Simulation summary

* Ag2MgBr4 [Fd-3m], ion: Ag, by: vacancy, directions: 3: r2SCAN+rVV10 (on a learned potential's structures, which DFT didn't relax again where its forces were small, with any size correction from that potential's own relaxations) migration barrier for Ag by vacancies in all three directions 0.15 eV